First-principles data

With r2SCAN, we obtain for a (112̄0)-oriented ScPbIO₆ surface in P312 (film thickness 10.7 Å) an average nearest-neighbour interatomic distance of 1.926 Å, a z_max − z_min of the slab's atomic positions of 10.37 Å and a min. internuclear distance of 1.767 Å.